Simulation summary

MnCo in P4/mmm, biaxially strained by -3% in the (110) plane | WC | density of states at the Fermi level 1.064 states/eV per atom | mean Fermi velocity 3.695 10⁵ m/s | spin polarisation near the Fermi level 34.13 % | largest spin moment on one atom 0.798 μB
Ti4In2BO in P-3m1 | r2SCAN | density of states at the Fermi level 0.543 states/eV per atom
TaSiC2 in P63mc | r2SCAN | density of states at the Fermi level 0.328 states/eV per atom
ZnSiN2 in P-6m2 | LDA | density of states at the Fermi level 0.264 states/eV per atom | mean Fermi velocity 5.606 10⁵ m/s
tetragonal BaNi2As2, biaxially strained by +0.75% in the (001) plane | LDA | density of states at the Fermi level 0.732 states/eV per atom | energy relative to the unstrained cell 0.808 meV/atom | mean in-plane stress, positive in tension 0.865 GPa
TaNbP2 in P-6m2, at 3 gigapascals | PBEsol | density of states at the Fermi level 0.618 states/eV per atom | mean Fermi velocity 3.442 10⁵ m/s
CaGa5 in F-43m, at 2 GPa | PBE | density of states at the Fermi level 0.596 states/eV per atom
Cs2HgInF6 in Fm-3m, at 3 gigapascals | PBE | density of states at the Fermi level 0.234 states/eV per atom
RbAu5 in P6/mmm | LDA | density of states at the Fermi level 0.226 states/eV per atom
NbVSi2 in Cmmm | PBEsol | density of states at the Fermi level 0.655 states/eV per atom | mean Fermi velocity 4.921 10⁵ m/s
Mn3Pt in P63/mmc, +4.5% strain applied along the [1-100] axis | r2SCAN | density of states at the Fermi level 0.466 states/eV per atom
VSeTe in P-3m1 | rev-vdW-DF2 | density of states at the Fermi level 0.211 states/eV per atom | spin polarisation near the Fermi level -43.72 % | largest spin moment on one atom 0.848 μB
ZrMoP in P-62m | rSCAN | density of states at the Fermi level 0.393 states/eV per atom
WNbS2Se2 in P3m1 | LDA | density of states at the Fermi level 0.492 states/eV per atom
WSiC2 in P-4m2 | WC | density of states at the Fermi level 0.703 states/eV per atom | mean Fermi velocity 4.009 10⁵ m/s
Li2TaOsS6 in R3 | PBEsol (remark: doubtful: the k-mesh, or the interpolation on it, may be too coarse) | density of states at the Fermi level 0.740 states/eV per atom
FePdAgIn in F-43m, at 4 gigapascals | PBEsol | density of states at the Fermi level 0.713 states/eV per atom | mean Fermi velocity 3.933 10⁵ m/s | spin polarisation near the Fermi level -55.07 % | largest spin moment on one atom 3.029 μB
Zr3Sc in Pm-3m, with the lattice vectors of CeZr3 | revPBE (remark: doubtful) | density of states at the Fermi level 1.835 states/eV per atom
TiNb in Cmmm | PBE | density of states at the Fermi level 1.754 states/eV per atom | mean Fermi velocity 3.468 10⁵ m/s
Mg2BiVN4 in I-4m2, with the lattice vectors of Mg2BiNbN4 | PBEsol | density of states at the Fermi level 0.332 states/eV per atom
Li2In3Sn2Pb in Pmmm | PBEsol | density of states at the Fermi level 0.449 states/eV per atom
PtPdZn2 in Pmmm, biaxially strained by +1% in the (001) plane | WC | density of states at the Fermi level 0.198 states/eV per atom | mean Fermi velocity 11.27 10⁵ m/s | energy relative to the unstrained cell 2.910 meV/atom | mean in-plane stress, positive in tension 3.179 GPa
MgP2ZrS6, sheet | LDA | density of states at the Fermi level 0.521 states/eV per atom
IrPd3 in P-6m2, at 6 gigapascals | PBE | density of states at the Fermi level 1.717 states/eV per atom